DFT (r2SCAN) gives a tetragonal ScPtCu(100) slab (I4mm, no. 107) (6.7 Å film) a work function of 3.62 eV.
DFT (r2SCAN) predicts that a tetragonal Ti3InAl2(101) slab (P4/mmm, no. 123) (8.4 Å film) has a work function of 3.84 eV.
DFT (r2SCAN) predicts that a tetragonal Nb2Ru(001) slab (I4/mmm, no. 139) (14.4 Å film) has a work function of 4.08 eV.
DFT (r2SCAN) gives a hexagonal La3Rh2CuIn3(10-10) slab (P-62m, no. 189) (19.5 Å film) a work function of 2.63 eV.
hybrid DFT (HSE06) gives a hexagonal Y3Cu2In3(10-10) slab (P-62m, no. 189) (6.5 Å film) a work function of 3.34 eV.
hybrid DFT (HSE06) gives a hexagonal Pd2AgZn6(10-10) slab (P-62m, no. 189) (19.2 Å film) a work function of 4.56 eV.
DFT (r2SCAN) gives a hexagonal Nb4InC2Se(11-20) slab (P-6m2, no. 187) (8.1 Å film) a work function of 3.89 eV.
DFT (r2SCAN) gives a (001)-oriented film of Mg3PtPd (about 9 Å thick ({110} on the underlying tetragonal axes)) a work function of 4.14 eV.
DFT-PBEsol gives a tetragonal Mg4Pd5Cu(101) slab (P4/mmm, no. 123) (12.3 Å film) a work function of 3.80 eV.
DFT (r2SCAN) predicts that the (101) surface of Co4Pt5Ni4 (I4/m) (10.2 Å film) has a work function of 4.77 eV.
N12 gives the (110) surface of RuCuZn2 (Fm-3m) (4.2 Å film) a work function of 4.06 eV.
DFT-PBEsol predicts that a tetragonal TiPd7(100) slab (I4/mmm, no. 139) (9.7 Å film) has a work function of 4.92 eV.
rVV10 gives an atomically thin sheet of monoclinic ReOF2 (C2/m, no. 12) (1 layer) (remark: doubtful) a work function of 7.20 eV.
hybrid DFT (HSE06) gives a tetragonal CaRhN(110) slab (P4/mmm, no. 123) (12.6 Å film) (remark: doubtful) a work function of 3.47 eV.
r2SCAN+D4 gives a tetragonal cerium dicarbide(110) slab (15.7 Å film) a work function of 2.50 eV. In experiments on CeC2 (I4/mmm), the work function is 2.49 eV.
HSEsol gives a triclinic Pd5Au4Ag2(100) slab (P-1, no. 2) (9.5 Å film) a work function of 5.10 eV.
DFT-PBEsol gives a (001)-oriented film of VSiO3 (about 10 Å thick (on the ordered crystal's own axes)) (remark: not the ground state) a work function of 4.34 eV.
optB88-vdW predicts that a (100)-oriented film of BaNi2Si (about 10 Å thick) has a work function of 2.95 eV.
DFT-PBEsol predicts that a (10-10)-oriented film of La6AlSb2 (about 7 Å thick (on the ordered crystal's own axes), with Lu for the outermost La) has a work function of 3.21 eV.
HSEsol predicts that a (001)-oriented film of BaMg2Au (about 13 Å thick (on the ordered crystal's own axes), with Li for the outermost Mg) has a work function of 2.80 eV.
hybrid DFT (HSE06) gives a tetragonal IrAu8(110) slab (I4/mmm, no. 139) (18.2 Å film) a work function of 5.07 eV.
vdW-DF3-opt2 predicts that the (11-20) surface of Y3C2 (R-3m) (9.0 Å film) has a work function of 2.97 eV.
hybrid DFT (HSE06) gives an orthorhombic TaW2B4(100) slab (Immm, no. 71) (7.7 Å film) a work function of 4.45 eV.
r2SCAN+SOC gives a hexagonal Ti2Ta(10-11) slab (P6/mmm, no. 191) (4.5 Å film) (remark: doubtful: a label or description may not fit the structure that was computed) a work function of 4.43 eV.
SG4 predicts that the (100) surface of Ca2Sc2Sb2P (I4/mmm) (12.1 Å film) has a work function of 3.23 eV.
MGGAC predicts that a rhombohedral PtPdAgB(11-20) slab (R3m, no. 160) (9.2 Å film) has a work function of 4.57 eV.
DFT (r2SCAN) gives a cubic AuSnBi(110) slab (F-43m, no. 216) (12.1 Å film) a work function of 4.25 eV.
r2SCAN+SOC gives the (10-11) surface of Fr2BiF6 (P-3m1) (7.6 Å film) a work function of 6.12 eV.
DFT-PBEsol gives the (11-20) surface of BaOsF6 (R-3) (11.2 Å film) a work function of 5.22 eV.
hybrid DFT (HSE06) predicts that an orthorhombic TaCo6Al5(010) slab (Cmmm, no. 65) (18.3 Å film) (remark: doubtful) has a work function of 4.72 eV.
DFT (r2SCAN) predicts that a cubic ZrAu2Al(110) slab (Fm-3m, no. 225) (4.6 Å film) has a work function of 4.28 eV.
r2SCAN+SOC gives an orthorhombic Ti2MoGe2Si4(001) slab (C222, no. 21) (19.6 Å film) a work function of 3.74 eV.